{"compound": "non-crystalline InGaZnO4", "system": "O atom (neighbours Ga at 1.97 Å (which has 5 O), Zn at 2.11 Å (5 O), In at 2.16 Å (5 O), In at 2.33 Å (4 O); 3.54 Å from the defect) at an O vacancy (charge 0; the missing O was bonded to 2 In, 1 Ga and 1 Zn; nearest metals In at 1.9 Å, Zn at 2.0 Å, Ga at 2.0 Å, In at 2.1 Å and Zn at 3.3 Å)", "method": "LAK ΔSCF on r²SCAN geometries", "remark": "not checked against measurements; a learned potential made the glass", "O 1s core-level shift (CLS) from the mean O binding energy in the pristine film [eV]": 0.31}
{"compound": "splitting of chemisorbed CH2NH into adsorbed CHNH and a hydrogen adatom on Al-terminated Al3Ti(110)", "method": "RPBE//rev-vdW-DF2", "ETS − EIS, with the adsorbed reactant as initial state [eV]": 0.74, "transition-state energy referenced to the vapor-phase reactant [eV]": -0.07}
{"compound": "Si(110) slab with H atoms on the remaining surface sites", "system": "band of the antisymmetric deformation of GeH3 bonded to Si (2 modes per cell) at the reacting site after the step GeH4(g) → GeH3* + H* (at two bonded surface atoms (bare Si and bare Si)), 1.3 nm² cell", "method": "GGA-PBEsol", "remark": "the product may have lower forms", "ω_harm (intensity-weighted mean) [cm-1]": 836}
{"compound": "bare W(110)", "system": "reaction Hf(MeCp)2Me2 → HfC13H15* + H* + H* + CH3* (in which further bonds part too; Hf(MeCp)2Me2 = dimethylbis(methylcyclopentadienyl)hafnium), 1.13 nm² cell", "method": "RPBE//r²SCAN+rVV10", "remark": "not checked against measurements; other bonds change too", "ΔEr for forming the adsorbed products from the non-interacting reactants, with the surface annealed [eV]": -1.73}
{"compound": "(21-30) 180° domain wall in wurtzite CdSe", "system": "an IDB* with a kink every 2½ cells, whose step moves those kinks, at -3% biaxial strain across the polar axis", "method": "HSE06 on r²SCAN+rVV10 geometries", "remark": "not checked against measurements", "domain wall energy [mJ/m²]": 123, "domain-wall migration barrier per unit area [mJ/m²]": 78.2}
{"compound": "4H-SiC", "system": "substitutional Sn on the Si site, 4H polytype, hexagonal (h) Si site, neutral, averaged over directions", "method": "r²SCAN + T-matrix and Boltzmann transport", "remark": "this method missed its lab check", "300 K lattice thermal conductivity at a defect density of 1E17 cm-3 [W m⁻¹ K⁻¹]": 424, "phononic thermal conductivity at 300 K with 1 × 10¹⁸ defects per cubic centimeter [W m⁻¹ K⁻¹]": 396, "phonon contribution to the thermal conductivity at 300 K with 1 × 10¹⁹ defects per cm³ [W m⁻¹ K⁻¹]": 308, "lattice thermal conductivity at 300 K for a defect concentration of 1 × 10²⁰ cm⁻³ [W m⁻¹ K⁻¹]": 168}
{"compound": "gaseous SiH2(nPr)⁺", "system": "singlet, cation of: dihydrido(propyl)silicon", "method": "ωB97X-D3(BJ)", "net atomic charge of silicon in the Hirshfeld scheme [e]": 0.62, "Hirshfeld charge per terminal H on the central Si atom [e]": -0.01, "Hirshfeld charge on the propyl ligand [e]": 0.40}
{"compound": "the reaction CHC(C)C(CH3)CO* → CCC(CH3)CO* + CH* on Ru(10-15)", "method": "r²SCAN+rVV10//rev-vdW-DF2", "remark": "the same calculation in rev-vdW-DF2 missed its lab check", "ETS − EIS, with the adsorbed reactant as initial state [eV]": 1.29}
{"compound": "gas-phase ion-pair process e⁻ + W(OH)4 → W(OH)3⁺ + OH⁻ + e⁻", "method": "ωB97M-V//ωB97X-D3(BJ)", "remark": "not checked against measurements", "thermodynamic energy threshold E_thr at 0 K [eV]": 8.96}
{"compound": "aqueous equilibrium [Au(H2O)2]⁺ + SO4²⁻ ⇌ [Au(SO4)(H2O)]⁻ + H2O", "system": "ligand, in any protonation state: sulfate", "method": "r²SCAN-D4/SMD//B3LYP-D4 with 12 explicit outer waters", "remark": "the same calculation in ωB97M-V/SMD missed its lab check; the method's mean absolute error on like measurements is 1.9 log units", "log₁₀ K_bind (25 °C)": 3.4}
{"compound": "Ru(0001) (bare) versus SiOCH, represented by methylated amorphous SiO2 with 2.8 Si–CH3 and 1.4 OH per nm²", "system": "initial uptake of (1,3-cyclohexadiene)(p-cymene)ruthenium after the inhibitor aniline (100 Pa; a layer with a one-molecule gap in each cell wherever it stays), precursor at 10 Pa", "method": "transition-state theory on rev-vdW-DF2//r²SCAN+rVV10 (no better than guessing on published processes)", "remark": "this method missed its lab check on sticking probabilities; first steps on ideal surfaces, not a film's selectivity; one patch of a glass that a learned potential made; the limits are for a further step that takes 1 s or no time; the slab may have a lower form; this approach missed its lab check on selectivity; uptake on Ru(0001) may be too high; uptake on SiOCH is rough", "log10 uptake-rate ratio, Ru(0001) over SiOCH, at 150 °C (lower bound)": 9.8, "log10 uptake-rate ratio, Ru(0001) over SiOCH, at 250 °C (lower bound)": 9.3, "log10 uptake-rate ratio, Ru(0001) over SiOCH, at 350 °C (lower bound)": 9.0, "upper limit of log10(R_Ru(0001)/R_SiOCH) for uptake at 150 °C": 16.1, "upper limit of log10(R_Ru(0001)/R_SiOCH) for uptake at 250 °C": 16.9, "upper limit of log10(R_Ru(0001)/R_SiOCH) for uptake at 350 °C": 17.4}
{"compound": "H-terminated GaN(0001)-(2×2) with N adatoms", "system": "reaction Ga(CH3)3(g) + H* → Ga(CH3)2* + CH4(g) (exchange with a surface group; the molecule's C atom bonds to the surface group's H atom, and the rest of the molecule stays on the surface) at a surface N adatom, 1.05 nm² cell", "method": "r²SCAN+rVV10", "remark": "not checked against measurements; a lower path may exist", "ΔE‡ measured from the infinitely separated reactants [eV]": 0.51, "Ea,rev (from adsorbed products) [eV]": 1.67}
{"compound": "amorphous InGaZnO_x (In/Ga/Zn molar ratio 10/1/1)", "system": "O atom (bonded to 3 In and 1 Ga; 3.23 Å from the defect) at an O vacancy (charge 0; the missing O was bonded to 3 In; nearest metals In at 1.8 Å, In at 1.8 Å, In at 3.0 Å, In at 3.2 Å and In at 3.5 Å)", "method": "r²SCAN", "remark": "such values missed their lab check; a learned potential made the glass", "¹⁷O QCC (C_Q) [MHz]": -2.30, "quadrupolar asymmetry": 0.61}
{"compound": "the gas-phase dissociative ionization e⁻ + CHF2I → CHFI⁺ + F + 2 e⁻", "method": "CCSD(T)//ωB97X-D3(BJ)", "thermodynamic energy threshold E_thr at 0 K [eV]": 13.00}
{"compound": "interstitial N at the metastable form of the coincidence interface of tetragonal MoSi2(110) with O-terminated α-quartz SiO2(0001)", "system": "one solute atom per 1.59 nm², matched at 9:7 surface cells, rotated by 19°, SiO2 strained by 4.4% and 4%", "method": "r²SCAN", "remark": "not checked against measurements; an idealized interface, with no sites tried inside the SiO2; the partner has distorted; the clean interface may be only metastable; may not be fully relaxed; the host has moments that may be an artifact", "interstitial segregation energy from bulk MoSi2 at the lowest-energy segregation site (negative if exothermic) [eV]": -4.50}
{"compound": "Al0.75Sc0.25N:Hf with compensating cation vacancies, layered hexagonal with the layers fixed flat, cation-site fractions 12.5% Hf and 4.17% vacant", "system": "stress-free, one quasi-random Al28Sc12Hf6N48 cell", "method": "r²SCAN+rVV10", "remark": "the same calculation in HSE06 missed its lab check", "theoretical band gap (counting any defect levels) [eV]": 2.12}
{"compound": "aqueous equilibrium [MoO2(OH)2(H2O)] + Cl⁻ + H⁺ ⇌ [MoO2Cl(OH)(H2O)2]", "method": "ωB97M-V/C-PCM//B3LYP-D4 with no outer waters and a literature proton hydration energy", "remark": "not checked against measurements, and ωB97M-V/SMD's mean absolute error on binding constants is 8.1 log units", "log10 equilibrium constant (25 °C)": 0.2}
{"compound": "As + Kr system (two neutral atoms in free space)", "system": "lowest electronic state found, relative to the separate atoms", "method": "scalar-relativistic MP2", "remark": "not checked against measurements", "interatomic potential at 1.2 Å [eV]": 68.03, "interatomic potential at 1.3 Å [eV]": 46.32, "interatomic potential at 1.4 Å [eV]": 31.62, "interatomic potential at 1.5 Å [eV]": 21.70, "interatomic potential at 1.6 Å [eV]": 15.01, "interatomic potential at 1.8 Å [eV]": 7.511}
{"compound": "clean (110)-oriented RuAl surface", "system": "C atom (in C14H17Ru; bonded to H and 2 C, and to Ru of the surface) of reacted Ru(EtCp)2 (split into C14H17Ru (on Al and Ru) and H (on Ru)), coverage 1.00 per nm²", "method": "RPBE ΔSCF on r²SCAN+rVV10 geometries", "remark": "its lab check passed, but had no case like this; other products may be lower", "C 1s core-level binding energy (CLBE, Fermi-level reference, aligned to one measured peak) [eV]": 283.84}
{"compound": "the reactant complex of the gas-phase reaction Al(CH3CH(CH3)O)(CH3)2 + Si(NH2)4 → Al(NHSi(NH2)3)(CH3CH(CH3)O)(CH3) + CH4", "system": "singlet; second reactant: a molecular model of an amino group; surface modeled: silicon nitride", "method": "r²SCAN-D4//ωB97X-D3(BJ)", "remark": "not checked against measurements", "enthalpy change from the free reactants at 298 K [kJ/mol]": -119.9}
{"compound": "8-formula-unit BaTiO3 perovskite supercell with 4 Ca substituted for Ba", "system": "one quasi-random cell, stress-free, space group Pmm2", "method": "GGA-PBEsol", "remark": "not checked against measurements", "theoretical band gap [eV]": 1.96}
{"compound": "the reaction NCCN* → CCN* + N* on Rh(111)", "method": "RPBE//rev-vdW-DF2", "ETS − EIS, with the adsorbed reactant as initial state [eV]": 0.78}
{"compound": "gas-to-solid reaction forming one MoSi2(s) from MoBr4(g) and 4 SiH3N(CH3)2(g), with 4 HN(CH3)2(g), 2 SiBr2(g) and 4 H2(g) as by-products", "method": "RPBE//rev-vdW-DF2", "remark": "this method missed its lab check, putting depositions too far uphill", "electronic energy of reaction [eV]": -0.38, "ΔrG at 200 °C, pi = 1 bar for every gas [eV]": -3.14, "ΔrG at 300 °C, pi = 1 bar for every gas [eV]": -3.71, "ΔrG at 400 °C, pi = 1 bar for every gas [eV]": -4.29}
{"compound": "amorphous InGaZnO_x (In/Ga/Zn molar ratio 5/1/6)", "system": "O atom (bonded to 2 In and 2 Zn; 2.91 Å from the defect) at interstitial H (charge -1; as H on metal; nearest metals Zn at 1.7 Å, Zn at 1.7 Å, Ga at 2.8 Å, Zn at 3.0 Å and In at 3.1 Å)", "method": "HSE06 on r²SCAN geometries", "remark": "such values missed their lab check; a learned potential made the glass; usually not the lowest form at this charge", "¹⁷O QCC (C_Q) [MHz]": 2.46}
{"compound": "a-Al2O3/a-In3GaZn2O8 stack", "system": "Ga atom (bonded to 4 O at 1.81 to 1.90 Å; 4.3 Å into the amorphous In3GaZn2O8 from the interface) in a stack", "method": "HSE06 ΔSCF", "remark": "atoms' shifts narrowly missed their lab check; one small model of the interface", "Ga 2p CLS vs. mean BE inside a-In3GaZn2O8 [eV]": 0.21}
{"compound": "N vacancy in a stack of amorphous HfO2 sandwiched between TaN(001) electrodes", "system": "in the electrode's outer plane at interface 1, at a site bonded to 1 Hf + 5 Ta, 8.0×10¹³ per cm²", "method": "LAK", "remark": "one site in one model; not checked against measurements", "E^f at EF of the metal electrode, vs. N2 molecules [eV]": 1.91}
{"compound": "Mg + Hf system (two neutral atoms in free space)", "system": "lowest electronic state found, classical scattering by the repulsive part of the potential, by centre-of-mass energy", "method": "scalar-relativistic PBE0", "remark": "not checked against measurements", "MTCS at 100 eV [Å²]": 3.83, "MTCS at 300 eV [Å²]": 2.21, "MTCS at 1000 eV [Å²]": 1.12, "MTCS at 3000 eV [Å²]": 0.566}
{"compound": "formation of the NO⁺ fragment ion via e⁻ + Rh(NO) → Rh + NO⁺ + 2e⁻ in the gas phase", "method": "PBE0-D3(BJ)//ωB97X-D3(BJ)", "remark": "not checked against measurements; a ground state's spin is unsure; an atom's spin-orbit lowering may be too small", "thermodynamic energy threshold E_thr at 0 K [eV]": 12.00}
{"compound": "Y-substituted Ga0.75Sc0.25N in the rocksalt structure (Y cation-site fraction 4.17%)", "system": "stress-free, one quasi-random Ga34Sc12Y2N48 cell", "method": "GGA-PBEsol", "remark": "the same calculation in r2SCAN+rVV10 missed its lab check", "ΔE relative to wurtzite [meV per formula unit]": 413.8}
{"compound": "polar Pca2₁ phase of HfO2 with 6.25 cat.% Al and compensating vacancies on 1.56% of O sites", "system": "(111) film at +1% biaxial strain, one quasi-random Hf30Al2O63 cell, uniform polarization reversal through the tetragonal structure", "method": "HSE06 on r²SCAN+rVV10 geometries", "remark": "the tetragonal structure is distorted", "theoretical band gap (at the transition state) [eV]": 5.51}
{"compound": "bare (100)-oriented copper surface", "system": "ordered monolayer of the phosphonic acid C10H6F17O3P (R-PO(OH)2 → RPO3* + H2, R = 1H,1H,2H,2H-perfluorodecyl)", "method": "rev-vdW-DF2", "remark": "not checked against measurements; a small difference, which magnifies errors", "grafting energy per additional molecule between grafting densities of 2.25 and 2.63 nm⁻² (negative = favourable) [eV]": -2.2, "grafting energy per additional molecule between grafting densities of 2.63 and 3.16 nm⁻² (negative = favourable) [eV]": -1.8}
{"compound": "β-Si3N4", "space_group": "P63/m", "system": "substitutional C on the Si site", "method": "r²SCAN", "Bader charge on C for defect charge state q = 0 [e]": 1.18, "Bader charge on C for defect charge state q = -1 [e]": 1.07, "Bader charge on C for defect charge state q = -2 [e]": 0.42}